According to r2SCAN, GdZrNi2As2 (P6_3/mmc, hexagonal) has a ρ of 8.30 g/cc, an energy above the convex hull of competing phases of -38 meV atom⁻¹, a cohesion energy of 5.24 eV per atom and a N(EF) of 0.43 per eV per atom.

According to r2SCAN+D4, Bi4GeSe7 (P-3m1, trigonal) has a mean atomic volume of 28.2 Å³/atom.

According to r2SCAN0, Ba7Sr8SbO2(O2)15 (P1, triclinic) has a mean atomic volume of 15.4 Å³/atom.

At the r2SCAN level, interstitial O (O_i) in Ba6SrHf(BO3)6 (R-3, rhombohedral) shows a binding energy of an extra oxygen atom to the host lattice of -0.99 eV, a ΔV_rel(O_i) of 13.8 Å³ and a total magnetic moment of the cell with one extra O atom relative to the pristine cell of 0.00 Bohr magnetons.